Cu7Ag2 [R-3] by HSE → density of states within about 0.2 eV of the Fermi level 0.232 states/eV per atom
Nb6Mg3O11 [P-3m1], Ta_Nb defect, 1 in 12 by HISS → calculated widest gap near the Fermi level 1.593 eV, calculated gap between filled and empty levels 1.593 eV